Computed values

YCuTe2 (P-3m1) by DFT-PBEsol -> incompressibility 63 GPa
Hf-In-Ga compound Hf2InGa (P4/mmm) by HISS -> incompressibility 115 GPa
VTi3C2N2 (Cmmm) by GFN1-xTB (tight binding) -> incompressibility 250 GPa
Al3PAs2 (P3m1) by DFT-PBEsol -> incompressibility 77 GPa
LaTi2Si2N (I4/mmm) by SevenNet-l3i5 (machine-learned potential) -> incompressibility 124 GPa
Sn4SSe2Te (Cmmm) by DFT (r2SCAN) -> incompressibility 52 GPa
indium aluminum selenide (InAlSe2) (Pnma) by PET-OMat-S (machine-learned potential) -> incompressibility 12 GPa
Zn-La-Sn compound ZnLaSn (P4/nmm) by MACE-MPA-0 (machine-learned potential) -> incompressibility 55 GPa
CaMg2Ni2 (I4/mmm) by DFT-PBEsol -> incompressibility 62 GPa
PtSn2S4Se2 (P3m1) by HSE06+D3(BJ) -> incompressibility 48 GPa
La-Ga-Al compound La4Ga2Al (R-3m) by SevenNet-0 (machine-learned potential) -> incompressibility 37 GPa
MnZnS2 (P-4m2) by LDA+U -> incompressibility 33 GPa
calcium magnesium selenide (CaMgSe2) (P4/mmm) by PET-OMAD-S+D3(BJ) (machine-learned potential) -> incompressibility 63 GPa
Zr4CO3 (Pm-3m) by MACE-MPA-0 (machine-learned potential) -> incompressibility 249 GPa
silver iron iodide (AgFeI4) (I-4) by MACE-MPA-0 (machine-learned potential) (remark: not the ground state) -> incompressibility 6 GPa
Cd4SSeTe2 (R3m) by DFT-PBEsol -> incompressibility 47 GPa